DFT results

Formula; Case; Method; Remark; ⁶⁹Ga isotropic hyperfine coupling [MHz]; ⁶⁹Ga anisotropic hyperfine parameter b (A∥ = a + 2b) [MHz]
wurtzite gallium(III) nitride; complex formed by substitutional Ge on the Ga site and a vacancy on the Ga sublattice, charge -1, spin 1/2, about Cs symmetry, nucleus: Ga with 4 N at 1.95 to 1.96 Å, 2.94 Å from the atom with the most spin; PBEsol on HSE06 geometries; the isotropic part lacks core polarization; -5.91; 0.35